First-principles data

Compound, Symmetry, Method, Calculated bandgap [eV]
TiMoZnAl, "Pmmm, No. 47", optB88-vdW, 0.00